{"formula": "Sr-Al-Sn compound Sr3Al2Sn4", "sg": "No. 12", "xc": "MACE-MPA-0 (machine-learned potential)", "ΔH_f [eV atom⁻¹]": -0.46}
{"formula": "ytterbium copper silicide Yb3Cu4Si4", "sg": "No. 12", "case": "bismuth-for-silicon substitution (6-fold site), 1 in every 12 substituted", "xc": "DFT-HSE06", "remark": "doubtful: it includes the strain energy of another functional's geometry", "substitution energy E_sub [eV]": -0.35}
{"formula": "Cd2HgS2Te", "sg": "No. 44", "case": "(010) facet, 12.9 Å thick film", "xc": "DFT-PBEsol", "valence band maximum below the vacuum level [eV]": 5.11}
{"formula": "vanadium chromium selenide V3CrSe8", "sg": "No. 166", "xc": "HSE03", "remark": "doubtful: the cells may be in different spin or electronic states, so their differences needn't come from the stated change", "magnetic moment [μ_B/atom]": 0.46}
{"formula": "B2CS", "sg": "No. 122", "case": "(110) facet, 5.8 Å thick film", "xc": "HSEsol", "CBM depth below vacuum [eV]": 3.99}
{"formula": "L12 Ni3Si", "xc": "HSEsol", "average DOS within approximately ±0.4 eV of the Fermi level [states/eV per atom]": 0.411}
{"formula": "Ni3Sn-type Mn3Sn", "case": "lithium-for-tin substitution, 1 in every 6 substituted", "xc": "DFT-PBEsol", "average DOS within approximately ±0.4 eV of the Fermi level [states/eV per atom]": 1.321, "spin polarization near E_F [%]": 38.15, "largest local spin magnetic moment μ_spin [Bohr magnetons]": 1.720}
{"formula": "Ba-Cu-Al-Ga compound Ba6Cu3Al2Ga19", "sg": "No. 5", "case": "intermediate pair", "xc": "DFT-HSE06", "remark": "doubtful: it includes the strain energy of another functional's geometry", "defect–defect interaction energy (negative if attractive) [eV]": 0.005}
{"formula": "cadmium mercury telluride CdHg5Te6", "sg": "No. 1", "case": "zinc-for-mercury substitution (site 3 of 5), 1 in every 10 substituted", "xc": "DFT-HSE06", "remark": "doubtful: it includes the strain energy of another functional's geometry", "substitution energy E_sub [eV]": -0.64}
{"formula": "Ti2Pt2SeS3Te4", "sg": "No. 1", "xc": "MACE-MPA-0 (machine-learned potential)", "remark": "doubtful: it includes the strain energy of another functional's geometry", "ΔH_f [eV atom⁻¹]": -0.68}
{"formula": "Bi3SbSeTe5", "sg": "No. 8", "case": "neutral missing bismuth atom (site 1 of 3), 30-atom simulation cell", "xc": "rVV10", "remark": "doubtful", "net magnetic moment of the simulation cell (spin only) [Bohr magnetons]": 0.979, "largest local spin magnetic moment μ_spin [Bohr magnetons]": 0.140}
{"formula": "BeZn2SSe2", "sg": "Imm2", "case": "(100) surface, 5.7 Å film", "xc": "sX-LDA", "valence band maximum below the vacuum level [eV]": 6.46}
{"formula": "Sc-Cu-Ga compound Sc2CuGa2", "sg": "No. 12", "xc": "DFT-r2SCAN", "volume [Å3/atom]": 17.8}
{"formula": "lanthanum tantalum oxide LaTaO4", "sg": "No. 88", "case": "(101) facet, 14.6 Å thick film", "xc": "DFT-HSE06", "calculated electronic band gap [eV]": 5.25}
{"formula": "Ga6PAs5", "sg": "Cm", "xc": "PET-OMat-S+D3(BJ) (machine-learned potential)", "volume [Å3/atom]": 22.5}
{"formula": "TaVN", "sg": "P3m1", "case": "(11-20) surface, 6.0 Å film", "xc": "DFT-r2SCAN", "⟨d_NN⟩ [Å]": 1.978, "film thickness t from the outermost nuclear positions [Å]": 4.455, "minimum interatomic distance [Å]": 1.898}
{"formula": "κ-Co3AlC", "case": "silicon-for-aluminum substitution, 12.5% Si substitution", "xc": "DFT (LDA)", "average DOS within approximately ±0.4 eV of the Fermi level [states/eV per atom]": 0.699}
{"formula": "Hf-Ni-Au-Al compound HfNiAuAl", "sg": "No. 164", "xc": "DFT-PBEsol", "B_0 [GPa]": 162}
{"formula": "Zr-Al compound Zr2Al3", "sg": "No. 83", "case": "(110) facet, 4.7 Å thick film", "xc": "HSE12s", "average DOS within approximately ±0.2 eV of the Fermi level [states/eV per atom]": 0.866}
{"formula": "Sr-Mg-Pd compound SrMg4Pd2", "sg": "No. 136", "xc": "DFT-PBEsol", "average DOS within approximately ±0.4 eV of the Fermi level [states/eV per atom]": 0.420}
{"formula": "Fe-Pd-Ni compound FePdNi3", "sg": "No. 2", "case": "(100) facet, 8.2 Å thick film", "xc": "DFT-HSE06", "E_vac − E_F [eV]": 4.11}
{"formula": "AgCuPS4", "sg": "No. 82", "case": "germanium-for-phosphorus substitution, 1 in every 5 substituted", "xc": "DFT-r2SCAN", "lattice parameter a [Å]": 5.920, "lattice constant c [Å]": 8.670, "average bond length at the dopant site (4 nearest neighbors) [Å]": 2.215, "change in average atomic volume [%]": 0.348}
{"formula": "Cd2ZnSeTe2", "sg": "No. 8", "case": "(010) facet, 6.6 Å thick film", "xc": "DFT (LDA)", "CBM depth below vacuum [eV]": 3.87}
{"formula": "I", "sg": "No. 13", "case": "neutral lattice vacancy (site 1 of 2), 32-atom supercell, elemental reference states", "xc": "r²SCAN+D3(BJ)", "remark": "doubtful: it includes the strain energy of another functional's geometry", "E_f [eV]": 0.69}